Computed values

r²SCAN+U run on triclinic LaMnGeO₅ (P1̄) finished: VB1–VB2 splitting in the spin channel of the VBM = 0.12 eV
r²SCAN+rVV10 run on orthorhombic BaGdCuSe₂S (Cmcm) finished: VB1–VB2 splitting in the spin channel of the VBM = 0.05 eV
r²SCAN+U+rVV10 run on trigonal sodium yttrium manganese bromide (NaYMnBr₆) (P3̄1c) finished: VB1–VB2 splitting in the spin channel of the VBM = 0.00 eV
r²SCAN+rVV10 run on monoclinic thallium scandium plutonium sulfide (Tl₂ScPuS₄) (P2/m) finished: VB1–VB2 splitting in the spin channel of the VBM = 0.17 eV